Simulation summary

[r²SCAN+rVV10] LiF(100), ligand transfer F* + BBr3 → Br* + BFBr2, which hands Br to a top Li atom (originally bonded to 5 F), 1.18 nm² cell: zero-point correction to the adsorption energy before reaction = 0.02 eV, zero-point correction to ΔEr, non-interacting reactants to non-interacting products = 0.02 eV
[r²SCAN ΔSCF on r²SCAN+rVV10 geometries] bare monoclinic HfO2(-111), Cl atom (bonded to Hf of the surface) of reacted NbCl5 (split into Cl4Nb (on Hf and O) and Cl (on Hf)), coverage 0.76 per nm² (remark: not checked against measurements; other products may be lower): Cl 2p3/2 core-level shift vs. the mean of the 5 Cl atoms bonded to Nb in gas-phase NbCl5 = -3.19 eV, ΔEIS(Cl 2p3/2) relative to Cl bonded to Nb in gaseous NbCl5, averaged over 5 such Cl atoms = -2.44 eV, final-state (screening) contribution to the Cl 2p3/2 binding-energy shift relative to Cl bonded to Nb in gaseous NbCl5, averaged over 5 such atoms = -0.75 eV
[HSE06//r²SCAN+rVV10] Ge(100) 2×1 with both atoms of every dimer bearing one Cl, and F in place of 4.7 Cl per nm², 1.28 nm^2 surface supercell (remark: r2SCAN+rVV10 missed its lab check on level shifts): change in vacuum level on surface modification, aligned to the potential in the slab interior = 0.59 eV
[PBE0-D3(BJ)//ωB97X-D3(BJ)] gas-phase conversion of BCl2F to BClF2 via protonolysis by HF with release of HCl (remark: the same calculation in ωB97M-V missed its lab check on activation energies): enthalpy barrier at 298 K with respect to the free reactants on the singlet potential energy surface = 44.6 kJ mol⁻¹
[HSE06 on r²SCAN geometries] amorphous Ga2O3, Ga atom (bonded to 4 O; to 5 O without the defect; 2.29 Å from the defect) at an O vacancy (charge +2; the missing O was bonded to 4 Ga; nearest metals Ga at 2.1 Å, Ga at 2.2 Å, Ga at 2.3 Å, Ga at 2.5 Å and Ga at 3.4 Å) (remark: such values missed their lab check; a learned potential made the glass): ⁷¹Ga quadrupole coupling C_Q (eQV_zz/h) = -23.8 MHz
[HISS] an N vacancy near the interface of SiO2 on GaN(1-100), 0.5 Å into the GaN from interface 1, at a site bonded to 3 Ga + 1 Si (remark: one site in one model; the defect moves or rebonds away from this site; includes a wider rearrangement of the stack; the same calculation in HSE06 missed its lab check): U_eff = E(q+1) + E(q−1) − 2E(q) at q = +2 = -0.85 eV
[harmonic transition-state theory on r²SCAN+rVV10//rev-vdW-DF2] the reaction SiH3N(CH3)2* → N(CH3)2* + SiH3* on Si-terminated C54-TiSi2(111) precovered with 3.7 N(CH3)2 per nm², 1.36 nm² cell (remark: the same calculation in rev-vdW-DF2 missed its lab check on clean surfaces' barriers; an adsorbed state may be short-lived; it may split as it lands; the layer rearranges into a higher form than its reference, and a lower one may exist; the barrier may be far too high, as the top wasn't joined to the reactant; no saddle, as the path falls straight to the products; may be too fast, as any rise to the separated fragments isn't counted): log10 of the forward rate coefficient in s⁻¹ at 200 °C = -2.3, log10 of the forward rate coefficient in s⁻¹ at 300 °C = -0.2, log10 of the forward rate coefficient in s⁻¹ at 400 °C = 1.2
[r²SCAN with a full core hole] amorphous In-Ga oxide (In:Ga = 1:5), O atom (neighbours Ga at 1.84 Å (which has 4 O), Ga at 1.90 Å (5 O), Ga at 2.00 Å (5 O)), defect-free, quenched sample 2, 1 eV broadening, energy scale calibrated to ZnO's measured peak (remark: not checked against measurements; a learned potential made the glass): O K-edge absorption cross section at the 1st of 2 peaks = 1.36 Mb, σ_peak (O K-edge, 2nd of 2 peaks) = 0.89 Mb
[r²SCAN ΔSCF on r²SCAN+rVV10 geometries] hydroxylated α-Al2O3(0001) slab carrying 15.3 bridging OH groups per square nanometer of surface, surface O atom (bonded to 2 Al, and to Si of the adsorbate; level with the adsorbate-free surface's top heavy atom; one of 2 alike) beside the adsorbed product of the step O-H* + O-SiH(NMe2)2* → (O)2SiH(NMe2)* + HNMe2 (earlier: SiH(NMe2)3 binds at O-H and loses NMe2 as HNMe2), surface coverage 0.73 nm⁻² (remark: its lab check passed, but had no case like this; the product may have lower forms): EB(O 1s) (adsorbate-free surface E_vac = 0, calibrated to one experimental line) = 535.05 eV, O 1s relative binding energy (substrate line set to zero) = 0.81 eV, initial-state contribution to the substrate-referenced oxygen 1s binding-energy shift = 0.44 eV, final-state contribution to the O 1s core-level shift relative to the substrate peak = 0.37 eV
[LDA on r²SCAN+rVV10 geometries] a shorted capacitor of polar (Pca21) Hf0.5Zr0.5O2 (001) between O-ended IrO2(100) electrodes, 8 cation planes thick, ordered alloy, rutile IrO2 strained to fit the film, abrupt single-domain model, polarization counted from cubic fluorite, with 1/2 O added for each outermost cation at its top interface, polarized toward the top interface, reached by spontaneous reversal from the opposite polarity (remark: not checked against measurements; the reference film became distorted at an interface): shift of the top interface's electron barrier from the stoichiometric interface's (with the stoichiometric capacitor polarized the opposite way) = -0.82 eV
[HSE06 on r²SCAN geometries] single interstitial Zn atom in a-HfO2, charge state +2, averaged over cells (remark: not checked against measurements; a learned potential made the glass): ΔE‡ for 10 Å migration from the lowest-energy site = 2.65 eV
[ωB97M-V//ωB97X-D3(BJ)] the gas-phase oxidative addition Ru(dmbd)(CO)2 + CH3OH → RuH(CH3O)(dmbd)(CO)2, dmbd: 2,3-dimethylbutadiene (remark: this method missed its lab check on transition metals' reaction enthalpies; a species has a lower, rearranged form): ΔrH(298 K) = -3.4 kJ mol⁻¹, Gibbs free energy change for the reaction at 100 °C and 1 bar = 63.4 kJ mol⁻¹, Gibbs free energy change for the reaction at 200 °C and 1 bar = 81.0 kJ mol⁻¹, Gibbs free energy change for the reaction at 300 °C and 1 bar = 98.4 kJ mol⁻¹, Gibbs free energy change for the reaction at 400 °C and 1 bar = 115.6 kJ mol⁻¹
[ωB97M-V//r²SCAN+rVV10] bare monoclinic ZrO2(001), etch step CF3I(g) → CF3 (on 1 O and 1 Zr) + I (on 2 Zr), with the surface's O-Zr formed (CF3I breaking its C-I bond), 1.07 nm² cell (remark: not checked against measurements; the surface is metastable, as it has a lower form): intrinsic activation energy (relative to the adsorbed reactant) = 2.03 eV, energy of the transition state relative to the isolated reactants = 1.31 eV, Eb,rev = 4.24 eV, highest overall barrier between any state and a later state on the energy profile = 2.03 eV
[transition-state theory on HSE06//r²SCAN+rVV10 with r²SCAN+rVV10's prefactor] single indium adatom on the silicon (100)-(2×1) surface with one hydrogen atom bonded to every dimer atom (remark: the same calculation in r2SCAN+rVV10 missed its lab check on barriers; may depend on the cell and k-mesh): surface-diffusion hop rate per path, lowest-barrier direction, 25 °C = 5.8e+07 s⁻¹, surface-diffusion hop rate per path, lowest-barrier direction, 100 °C = 3.8e+08 s⁻¹, surface-diffusion hop rate per path, lowest-barrier direction, 250 °C = 3.3e+09 s⁻¹, surface-diffusion hop rate per path, lowest-barrier direction, 400 °C = 1.1e+10 s⁻¹
[PBEsol on r²SCAN geometries] AlN in #186, primary knock-on aluminum atom, wurtzite phase, 106 eV PKA bonded to 4 N, 192 atoms, T = 0 K, launched ~3° off [000-1] and 69° off the vector to a bonded neighbor, aimed to miss the N atom 3.1 Å ahead by 0.2 Å, one MD run (remark: not checked against measurements): highest potential energy of any trajectory frame, referenced to the ideal crystal = 66.74 eV
[r2SCAN] vacant Ga site near the interface of pseudomorphic In0.5Ga0.5As on InP(001), 8.1 Å into the In0.5Ga0.5As from interface 1, at a site bonded to 4 As, Fermi level at the VBM of In0.5Ga0.5As, against α-Ga (remark: one site in one model; a broken-symmetry spin state; not checked against measurements): ΔEf, charge state -1 = 3.64 eV